Pd$_5$ZnSe (P4/mmm, tetragonal) (r2SCAN structure) was studied in LAK + Boltzmann transport with a constant mean free path (remark: not checked against measurements), where its three-axis-averaged transverse orbital Δρ/ρ(0) at Bℓ = 100 T nm (ℓ the mean free path) equals 2.5 %, its three-axis-averaged transverse orbital Δρ/ρ(0) at Bℓ = 1000 T nm (ℓ the mean free path) equals 55 %, its longitudinal orbital MR ratio [ρ(B) − ρ(0)]/ρ(0) at Bℓ = 100 T nm, three-axis mean equals 0.81 % and its longitudinal orbital MR ratio [ρ(B) − ρ(0)]/ρ(0) at Bℓ = 1000 T nm, three-axis mean equals 17 %. Zn on Al's site at the coherent twin boundary on (111) in Al (Fm-3m) (relative to its site in the bulk) was studied in PBEsol on rescaled r²SCAN geometries (VASP) (remark: not checked against measurements), where its E$_{seg}$ (hexagonal stacking, 0.0 Å from the fault midplane) equals 0.003 eV, its site energy at 2.3 Å from the fault center (cubic stacking) equals 0.008 eV and its site energy at 4.6 Å from the fault center (cubic stacking) equals -0.007 eV. Within harmonic transition-state theory on optB88-vdW//rev-vdW-DF2, the bond scission of adsorbed CH$_3$CH(CH$_3$)OH that gives CH$_3$C(CH$_3$)OH* and H* on ruthenium (0001) (remark: the same calculation in rev-vdW-DF2 missed its lab check on barriers) is found to have a log10 of the rate constant of the forward reaction in s⁻¹ at 200 °C of 4.3, a log10 of the rate constant of the forward reaction in s⁻¹ at 300 °C of 5.7, a log10 of the rate constant of the forward reaction in s⁻¹ at 400 °C of 6.8, a log₁₀(k_−1/s⁻¹), reverse step, per site with θ = 1 for each reacting adsorbate, T = 300 °C of 5.4 and a log10 of the probability of reaction per surface impingement from the gas at 300 °C of -2.7. an O vacancy with 2 N in place of 2 O beside it near the interface of amorphous HfO2 on amorphous In2O3 (5.4 Å into the amorphous HfO2 from interface 1) was studied in TASK (remark: one site in one model; a metastable level in HSE06; a nearby site is lower; a lower state of another sort isn't counted; the same calculation in HSE06 missed its lab check), where its thermodynamic charge-state transition energy (+1/0) measured from the valence band top of amorphous In$_2$O$_3$ equals 0.48 eV. Within HSE06, an O vacancy near the interface of amorphous ZrO2 on amorphous SiO2 (1.2 Å into the amorphous ZrO2 from interface 1, total charge +2, reaction: H in the O vacancy + H on a nearby anion → the vacancy + H2) (remark: one path at one site in one model; an end point may not be fully relaxed; more than one step, with one saddle converged; not checked against measurements) is found to have an activation energy of the forward reaction of 0.58 eV and a barrier height for the reverse reaction of 1.16 eV. electron-impact cracking of Sc(SiH$_3$)Cl$_2$ gas to ScCl$_2$⁺ + SiH$_3$ + 2e⁻ was studied in r²SCAN-D4//ωB97X-D3(BJ) (remark: not checked against measurements), where its 0 K thermochemical threshold energy equals 9.25 eV. Within r²SCAN+rVV10, the reaction [C2H5O]* + Ru(EtCp)2 → EtCp* + [C2H5O]Ru(EtCp) (Ru(EtCp)2 = bis(ethylcyclopentadienyl)ruthenium) at a full inhibitor layer of ethanol (bound by EtOH + OH* → C2H5O* + H2O; 5.9 per nm²) on amorphous HfO2 with 6.7 OH per nm² (1.19 nm² cell) (remark: not checked against measurements; an inhibitor lifts off the surface, over an unknown barrier; from a constrained structure, not a true saddle; one patch of a glass that a learned potential made) is found to have an apparent activation energy relative to the separated reactants of 4.09 eV and an E$_a$ from the adsorbed state of 4.87 eV. Within LAK ΔSCF on r²SCAN geometries, an O atom (bonded to 1 Ti at 1.79 Å and 2 Al at 1.93 to 1.97 Å; 3.0 Å from the defect's centre; 1.9 Å into the amorphous Al2O3 from the electrode's outer plane) at O on N's site (in the electrode's outer plane) in a stack of metal-insulator-metal stack (amorphous Al$_2$O$_3$, TiN(001) electrodes, O excess of 5.2 atoms/nm²) (remark: atoms' shifts narrowly missed their lab check; one small model of the interface; the stack has a lower, rebuilt form; the oxide's binding energies are probably too high) is found to have an O 1s CEBE (zero at E$_F$, scale calibrated to one measured line) of 530.07 eV.